Simulation summary

Within PET-OMat-S (machine-learned potential), a (0 0 1) slab of Au₃InSbBi in P2₁/m (thickness t = 8.8 Å) is found to have a surface energy γ of 0.23 J m⁻².